According to r2SCAN, TlBO3 (space group R-3c, #167) has a V/N of 11.5 Å³/atom.